DFT results

According to HSE, M'-YTaO4 (element: Cu) has an average binding energy per Cu atom in the voids of -2.08 eV, a volume increase of the Cu-filled structure relative to the unfilled host of 40.3 % and a calculated energy gap E_g of the copper-filled host of 2.40 eV.
At the HSE level, orthorhombic Gd2HfO5 (Cmcm) (element: Cu) shows an average binding energy per Cu atom in the voids of -1.76 eV, a volume increase of the Cu-filled structure relative to the unfilled host of 1.8 % and a calculated energy gap E_g of the copper-filled host of 3.00 eV.